DFT results

In2AlGaSb4 (space group P-42m) by rSCAN (remark: doubtful: it includes the strain energy of another functional's geometry) => alloy formation enthalpy from the P-4m2 parent compounds InAlSb2 and InGaSb2 1.071 meV per atom